According to r2SCAN+rVV10, an MFM capacitor at V = 0 (film: Pca21 Hf0.5Zr0.5O2 (111), both electrodes: Ru (0001)) (6 cation monolayers, chemically ordered alloy, epitaxially strained hcp Ru, ideal abrupt monodomain, nonpolar reference cubic fluorite, W substituted for the electrode metal in the plane next to the film at the top interface, P pointing toward the bottom, away from the top interface) (remark: the same calculation in HSE06 missed its lab check) has an electron barrier Φe at the interface with negative bound polarization charge of 1.55 eV, an electron barrier Φe at the interface with positive bound polarization charge of 2.05 eV, a hole barrier Φh at the interface with negative bound polarization charge of 3.01 eV and a Schottky barrier for holes ΦBp (P toward the contact) of 2.52 eV.

According to LDA on r2SCAN+rVV10 geometries, a T-phase (P4mm) PbZr0.5Ti0.5O3 (001) layer between two grounded Ni (001) contacts (film of 17 cation planes with (Zr,Ti)O2 termination, ordered alloy, fcc Ni strained to match the film, sharp interfaces with a single domain) (remark: the same calculation in HSE06 missed its lab check; carriers spilled into the film in r2SCAN+rVV10, so barriers and fields reflect a pinned band edge, not the interface) has an electron barrier Φe at the interface with negative bound polarization charge of 1.21 eV, an electron barrier Φe at the interface with positive bound polarization charge of -0.20 eV, a hole barrier Φh at the interface with negative bound polarization charge of 1.15 eV and a Schottky barrier for holes ΦBp (P toward the contact) of 2.57 eV.